| Compound | Symmetry | Theory | R(450 nm) [%] | R(550 nm) [%] | R(633 nm) [%] | R(650 nm) [%] |
|---|---|---|---|---|---|---|
| Ba2PtGe | Amm2 | DFT-r2SCAN | 38 | 40 | 34 | 35 |